Computed values

CaLiAs (P-62m, #189) by MS2 (remark: doubtful: it includes the strain energy of another functional's geometry) -> energy of formation -1.1 eV/atom
YNi3 (Pm-3m, #221) by r2SCAN+rVV10 -> energy of formation -0.2 eV/atom
Pb2ZnS2Se (I-4m2, #119) by PBEsol -> energy of formation -0.4 eV/atom
PbZn5SeTe5 (P3m1, #156) by WC (remark: doubtful: it includes the strain energy of another functional's geometry) -> energy of formation -0.4 eV/atom
ScCu2InO4 (P-3m1, #164) by LDA -> energy of formation -2.0 eV/atom
Li6InAuS4 (R-3, #148) by PBE (remark: doubtful: it includes the strain energy of another functional's geometry) -> energy of formation -0.9 eV/atom
NbZrTi2O8 (I-4m2, #119) by PBEsol -> energy of formation -3.0 eV/atom
VMo2N3 (P-6m2, #187) by SevenNet-0 (machine-learned potential) -> energy of formation -0.6 eV/atom